{"compound": "AgZn5", "space_group": "Cmmm, orthorhombic", "system": "-2.25% uniaxial strain parallel to [010]", "method": "r²SCAN+rVV10", "mean density of states in a window of roughly ±0.2 eV centred on EF [states/eV per atom]": 0.284, "strain energy Es [meV/atom]": 2.427, "stress along the uniaxial loading direction (positive for tension) [GPa]": -1.820}
{"compound": "Nb3Au2", "space_group": "I4/mmm, tetragonal", "method": "MS-B86bl", "mean density of states in a window of roughly ±0.2 eV centred on EF [states/eV per atom]": 0.668}
{"compound": "FeV2TeS5", "space_group": "Cm, monoclinic", "method": "rVV10", "mean density of states in a window of roughly ±0.2 eV centred on EF [states/eV per atom]": 0.495, "spin polarisation of the electronic states near the Fermi level [%]": -51.99, "highest spin moment of any atom [Bohr magnetons]": 2.190}
{"compound": "IrSn2", "space_group": "Fm-3m", "system": "+1.6% biaxial strain in the (001) plane", "method": "DFT (LDA)", "mean density of states in a window of roughly ±0.2 eV centred on EF [states/eV per atom]": 0.468, "mean carrier speed at the Fermi energy [10⁵ m/s]": 7.072}